Computed values

amorphous InGaZnO4 of low density (4.75 g/cm³), O atom (bonded to 1 Ga and 2 Zn at 1.82 to 1.91 Å), defect-free, quenched sample 8
functional: r²SCAN with semicore states
remark: such values missed their lab check; a learned potential made the glass
¹⁷O NMR quadrupolar coupling parameter C_Q: 4.63 MHz

In-Ga-Zn oxide (amorphous, 2:2:1 metal atomic ratio), O atom (bonded to 2 In and 1 Ga; 2.74 Å from the defect) at interstitial H (charge +1; as a hydroxyl; nearest metals Ga at 2.3 Å, Ga at 2.3 Å, Zn at 2.4 Å, Zn at 2.5 Å and In at 2.6 Å)
functional: HSE06 on r²SCAN geometries
remark: such values missed their lab check; a learned potential made the glass; includes a lasting rearrangement of the glass
¹⁷O NMR quadrupolar coupling parameter C_Q: 4.86 MHz

In-Ga-Zn oxide (amorphous, 4:2:3 metal atomic ratio), O atom (bonded to 2 Ga and 1 Zn; 3.81 Å from the defect) at interstitial H (charge -1; as a hydroxyl; nearest metals Ga at 2.2 Å, Zn at 2.2 Å, Ga at 2.5 Å, Zn at 2.6 Å and In at 3.1 Å)
functional: HSE06 on r²SCAN geometries
remark: such values missed their lab check; a learned potential made the glass; metals trap two of the electrons, and in HSE06 such forms are almost never as stable as charge +1; includes a lasting rearrangement of the glass
¹⁷O NMR quadrupolar coupling parameter C_Q: 4.83 MHz

amorphous In2O3, O atom (bonded to 4 In at 2.04 to 2.29 Å), defect-free, quenched sample 1
functional: HSE06 on r²SCAN geometries
remark: such values missed their lab check; a learned potential made the glass
¹⁷O NMR quadrupolar coupling parameter C_Q: -4.11 MHz

In-Ga-Zn oxide (amorphous, 5:1:3 metal atomic ratio), O atom (bonded to 2 In and 2 Zn; 2.62 Å from the defect) at interstitial H (charge -1; as H on metal; nearest metals In at 1.8 Å, Zn at 1.9 Å, In at 2.3 Å, Ga at 2.5 Å and Zn at 3.4 Å)
functional: LAK on r²SCAN geometries
remark: such values missed their lab check; a learned potential made the glass; usually not the lowest form at this charge
¹⁷O NMR quadrupolar coupling parameter C_Q: 2.33 MHz

In-Ga-Zn oxide (amorphous, 3:1:2 metal atomic ratio), O atom (bonded to 1 In, 1 Ga and 2 Zn; 2.78 Å from the defect) at an O vacancy (charge 0; the missing O was bonded to 1 In and 3 Zn; nearest metals In at 1.7 Å, Zn at 2.0 Å, Zn at 2.3 Å, Zn at 2.5 Å and Zn at 3.4 Å)
functional: LAK on r²SCAN geometries
remark: such values missed their lab check; a learned potential made the glass; it may ionize in a larger cell
¹⁷O NMR quadrupolar coupling parameter C_Q: 2.58 MHz

amorphous InZnO_x (In/Zn = 1/1), O atom (bonded to 2 In and 1 Zn; to 3 In and 1 Zn without the defect; 2.17 Å from the defect) at an O vacancy (charge +2; the missing O was bonded to 3 In and 1 Zn; nearest metals Zn at 2.1 Å, In at 2.4 Å, In at 2.6 Å, In at 2.7 Å and Zn at 2.8 Å)
functional: LAK on r²SCAN geometries
remark: such values missed their lab check; a learned potential made the glass
¹⁷O NMR quadrupolar coupling parameter C_Q: 5.14 MHz

amorphous InGaO_x (In/Ga = 3/1), O atom (bonded to 3 In and 1 Ga at 1.86 to 2.27 Å), quenched sample no. 2, free of defects
functional: r²SCAN with semicore states
remark: such values missed their lab check; a learned potential made the glass
¹⁷O NMR quadrupolar coupling parameter C_Q: -1.91 MHz

amorphous GaZnO_x (Ga/Zn = 1/2), O atom (bonded to 3 Zn at 1.88 to 1.90 Å), quenched sample no. 1, free of defects
functional: DFT (r2SCAN)
remark: such values missed their lab check; a learned potential made the glass
¹⁷O NMR quadrupolar coupling parameter C_Q: 3.92 MHz
quadrupole asymmetry parameter η: 0.37